Calculated properties

NaTl2NpS4 [No. 10]
functional: r2SCAN+rVV10
electrons per atom (filled shells, Tl 6s): 1.8
band centre from the valence band top (filled shells, Tl 6s): -4.28 eV
electrons per atom (filled shells, Tl 6p): 0.9
electrons per atom (filled shells, Np 6d): 2.5
electrons per atom (filled shells, Np 5f): 3.9
band centre from the valence band top (filled shells, Np 5f): -1.19 eV

LaAuAl6 [No. 123]
functional: r²SCAN
electrons per atom (filled shells, La 5d): 2.2
band centre from the Fermi level (filled shells, La 5d): -2.85 eV
electrons per atom (filled shells, La 4f): 0.2
band centre from the Fermi level (filled shells, La 4f): -1.37 eV
electrons per atom (filled shells, Au 5d): 9.5
band centre from the Fermi level (filled shells, Au 5d): -6.76 eV

Bi2CuMnO6 [No. 12]
functional: r2SCAN+U
electrons per atom (filled shells, Bi 6s): 1.8
band centre from the valence band top (filled shells, Bi 6s): -8.51 eV
electrons per atom (filled shells, Bi 6p): 1.3
band centre from the valence band top (filled shells, Bi 6p): -4.02 eV
electrons per atom (filled shells, Cu 3d): 9.2
band centre from the valence band top (filled shells, Cu 3d): -4.06 eV

CrV6Sb3O24 [R3]
functional: r2SCAN+U
electrons per atom (filled shells, Sb 5p): 1.0
band centre from the valence band top (filled shells, Sb 5p): -5.66 eV
electrons per atom (filled shells, O 2p): 4.8
band centre from the valence band top (filled shells, O 2p): -2.88 eV

BaSrGa [No. 12]
functional: r²SCAN
electrons per atom (filled shells, Ba 5p): 6.0
band centre from the Fermi level (filled shells, Ba 5p): -14.34 eV
electrons per atom (filled shells, Ga 4s): 1.7
band centre from the Fermi level (filled shells, Ga 4s): -5.66 eV
electrons per atom (filled shells, Ga 4p): 3.0
band centre from the Fermi level (filled shells, Ga 4p): -1.07 eV

LiNpRh2 [No. 123]
functional: r²SCAN
electrons per atom (filled shells, Np 6d): 2.8
band centre from the Fermi level (filled shells, Np 6d): -2.90 eV
electrons per atom (filled shells, Np 5f): 4.0
band centre from the Fermi level (filled shells, Np 5f): -1.40 eV
electrons per atom (filled shells, Rh 4d): 8.3
band centre from the Fermi level (filled shells, Rh 4d): -2.59 eV

Gd2YMg3Rh2Pd [No. 38]
functional: r²SCAN
electrons per atom (filled shells, Gd 5d): 2.3
band centre from the Fermi level (filled shells, Gd 5d): -2.21 eV
electrons per atom (filled shells, Gd 4f): 7.1
band centre from the Fermi level (filled shells, Gd 4f): -5.34 eV
electrons per atom (filled shells, Y 4d): 2.1
band centre from the Fermi level (filled shells, Y 4d): -2.15 eV

K4Ag3F10 [No. 139]
functional: r²SCAN
electrons per atom (filled shells, K 3p): 6.0
band centre from the Fermi level (filled shells, K 3p): -12.39 eV
electrons per atom (filled shells, Ag 4d): 9.3
band centre from the Fermi level (filled shells, Ag 4d): -2.97 eV
electrons per atom (filled shells, F 2p): 5.7
band centre from the Fermi level (filled shells, F 2p): -3.80 eV

LaSc2Pt4Al [No. 166]
functional: r²SCAN
electrons per atom (filled shells, Pt 5d): 9.0
band centre from the Fermi level (filled shells, Pt 5d): -3.64 eV
electrons per atom (filled shells, Al 3p): 2.3
band centre from the Fermi level (filled shells, Al 3p): -4.34 eV

Li2Sc2PdPtAl2 [No. 115]
functional: r²SCAN
electrons per atom (filled shells, Sc 3d): 1.8
band centre from the Fermi level (filled shells, Sc 3d): -1.92 eV
electrons per atom (filled shells, Pd 4d): 9.3
band centre from the Fermi level (filled shells, Pd 4d): -3.54 eV
electrons per atom (filled shells, Pt 5d): 9.0
band centre from the Fermi level (filled shells, Pt 5d): -3.73 eV

SrNi5B2 [Immm]
functional: r²SCAN
electrons per atom (filled shells, Ni 3d): 8.9
band centre from the Fermi level (filled shells, Ni 3d): -2.08 eV
electrons per atom (filled shells, B 2p): 2.8
band centre from the Fermi level (filled shells, B 2p): -4.12 eV

MnRh6Al5 [No. 65]
functional: r²SCAN
electrons per atom (filled shells, Mn 3d): 5.5
band centre from the Fermi level (filled shells, Mn 3d): -3.03 eV
electrons per atom (filled shells, Rh 4d): 8.5
band centre from the Fermi level (filled shells, Rh 4d): -3.25 eV
electrons per atom (filled shells, Al 3p): 2.1
band centre from the Fermi level (filled shells, Al 3p): -4.47 eV

C11H15N5O6 [No. 4]
functional: r2SCAN+rVV10
electrons per atom (filled shells, C 2p): 2.5
band centre from the valence band top (filled shells, C 2p): -5.86 eV
electrons per atom (filled shells, H 1s): 0.6
band centre from the valence band top (filled shells, H 1s): -6.49 eV
electrons per atom (filled shells, O 2p): 4.6
band centre from the valence band top (filled shells, O 2p): -4.31 eV

Ba3YTc2O9 [No. 194]
functional: r²SCAN
electrons per atom (filled shells, O 2p): 5.0
band centre from the Fermi level (filled shells, O 2p): -3.50 eV

Cs2PdI6 [No. 139]
functional: r2SCAN+rVV10
electrons per atom (filled shells, Cs 5p): 6.0
band centre from the valence band top (filled shells, Cs 5p): -7.61 eV
electrons per atom (filled shells, Pd 4d): 9.1
band centre from the valence band top (filled shells, Pd 4d): -2.53 eV
electrons per atom (filled shells, I 5p): 5.3
band centre from the valence band top (filled shells, I 5p): -1.63 eV

FeGeOTe [P4/nmm]
functional: r²SCAN
electrons per atom (filled shells, Fe 3d): 6.1
band centre from the Fermi level (filled shells, Fe 3d): -4.19 eV
electrons per atom (filled shells, Ge 4s): 1.8
band centre from the Fermi level (filled shells, Ge 4s): -7.89 eV
electrons per atom (filled shells, Ge 4p): 2.1
band centre from the Fermi level (filled shells, Ge 4p): -3.55 eV

Rb2Sn2SbAs [P3m1]
functional: r2SCAN+rVV10
electrons per atom (filled shells, Sb 5s): 1.6
band centre from the valence band top (filled shells, Sb 5s): -8.97 eV
electrons per atom (filled shells, Sb 5p): 3.7
band centre from the valence band top (filled shells, Sb 5p): -2.31 eV
electrons per atom (filled shells, As 4s): 1.7
band centre from the valence band top (filled shells, As 4s): -10.65 eV

Pd4SnGe3 [Pm]
functional: r²SCAN
electrons per atom (filled shells, Pd 4d): 9.2
band centre from the Fermi level (filled shells, Pd 4d): -3.90 eV
electrons per atom (filled shells, Sn 5s): 1.4
band centre from the Fermi level (filled shells, Sn 5s): -7.81 eV
electrons per atom (filled shells, Sn 5p): 2.5
band centre from the Fermi level (filled shells, Sn 5p): -3.77 eV

WMoTe2Se2 [No. 187]
functional: r2SCAN+rVV10
electrons per atom (filled shells, Te 5p): 4.0
band centre from the valence band top (filled shells, Te 5p): -3.09 eV
electrons per atom (filled shells, Se 4p): 4.3
band centre from the valence band top (filled shells, Se 4p): -3.87 eV

SrIn2Si2O8 [No. 14]
functional: r²SCAN
electrons per atom (filled shells, In 5s): 0.5
band centre from the valence band top (filled shells, In 5s): -5.18 eV
electrons per atom (filled shells, In 5p): 0.7
band centre from the valence band top (filled shells, In 5p): -3.28 eV
electrons per atom (filled shells, Si 3p): 0.9
band centre from the valence band top (filled shells, Si 3p): -3.66 eV

NiTi2S4 [No. 227]
functional: r²SCAN
electrons per atom (filled shells, Ni 3d): 8.8
band centre from the Fermi level (filled shells, Ni 3d): -1.38 eV
electrons per atom (filled shells, Ti 3d): 2.7
band centre from the Fermi level (filled shells, Ti 3d): -3.14 eV
electrons per atom (filled shells, S 3p): 4.6
band centre from the Fermi level (filled shells, S 3p): -4.14 eV

TbNi(SO4)(OH)3 [P212121]
functional: r2SCAN+U
electrons per atom (filled shells, S 3p): 1.2
band centre from the valence band top (filled shells, S 3p): -7.14 eV
electrons per atom (filled shells, O 2p): 5.0
band centre from the valence band top (filled shells, O 2p): -3.66 eV

Y6Pt2AsSe3 [No. 12]
functional: r²SCAN
electrons per atom (filled shells, As 4p): 4.0
band centre from the Fermi level (filled shells, As 4p): -2.91 eV
electrons per atom (filled shells, Se 4p): 4.7
band centre from the Fermi level (filled shells, Se 4p): -4.27 eV

Cs2MoIO4F5 [No. 36]
functional: r²SCAN
electrons per atom (filled shells, Cs 5p): 6.0
band centre from the valence band top (filled shells, Cs 5p): -5.01 eV
electrons per atom (filled shells, Mo 4d): 3.3
band centre from the valence band top (filled shells, Mo 4d): -3.58 eV
electrons per atom (filled shells, I 5p): 2.1
band centre from the valence band top (filled shells, I 5p): -5.01 eV